DFT-r2SCAN run on Rb2CeO3 (space group C2/m), at 300 K finished: cubic forces at classical thermal displacements percent of harmonic = 18, four phonon percent of heat carrying phonons scattering = 20, tunnelling percent of conductivity = 26
r2SCAN+U run on hexagonal perovskite Ba3Cr2WO9, at 300 K finished: cubic forces at classical thermal displacements percent of harmonic = 16, four phonon percent of heat carrying phonons scattering = 5, tunnelling percent of conductivity = 5
DFT-r2SCAN run on MgIn2N2 (space group R-3m), at 600 K finished: cubic forces at classical thermal displacements percent of harmonic = 25, four phonon percent of heat carrying phonons scattering = 14, tunnelling percent of conductivity = 6
r2SCAN+rVV10 run on In2GeSe (space group I-42d), at 600 K finished: cubic forces at classical thermal displacements percent of harmonic = 28, four phonon percent of heat carrying phonons scattering = 29, tunnelling percent of conductivity = 5
DFT-r2SCAN run on Ho2SiO4S (space group Pbcm), at 300 K finished: cubic forces at classical thermal displacements percent of harmonic = 14, four phonon percent of heat carrying phonons scattering = 4, tunnelling percent of conductivity = 9
r2SCAN+rVV10 run on CsGdCdSe3 (space group Cmcm), at 300 K finished: cubic forces at classical thermal displacements percent of harmonic = 21, four phonon percent of heat carrying phonons scattering = 16, tunnelling percent of conductivity = 6
DFT-r2SCAN run on FeAsP (space group P21/c), at 600 K finished: cubic forces at classical thermal displacements percent of harmonic = 16, four phonon percent of heat carrying phonons scattering = 5, tunnelling percent of conductivity = 1
r2SCAN+rVV10 run on CsHoS2 (space group R-3m), at 600 K finished: cubic forces at classical thermal displacements percent of harmonic = 29, four phonon percent of heat carrying phonons scattering = 20, tunnelling percent of conductivity = 5
r2SCAN+rVV10 run on Ba6N2Te3 (space group R-3c), at 300 K finished: cubic forces at classical thermal displacements percent of harmonic = 18, four phonon percent of heat carrying phonons scattering = 8, tunnelling percent of conductivity = 21
r2SCAN+U run on Ni3V2O8 (space group Cmce), at 600 K finished: cubic forces at classical thermal displacements percent of harmonic = 21, four phonon percent of heat carrying phonons scattering = 7, tunnelling percent of conductivity = 11
DFT-r2SCAN run on DyBi2O4Cl (space group P4/mmm), at 300 K finished: cubic forces at classical thermal displacements percent of harmonic = 15, four phonon percent of heat carrying phonons scattering = 8, tunnelling percent of conductivity = 3
DFT-r2SCAN run on Si3C (space group P-4m2), at 600 K finished: cubic forces at classical thermal displacements percent of harmonic = 19, four phonon percent of heat carrying phonons scattering = 9, tunnelling percent of conductivity = 0.00